First-principles data

## MgAgInSi [No. 8]
PBEsol results
mean distance between the silicon site and the 10 closest atoms: 2.902 angstrom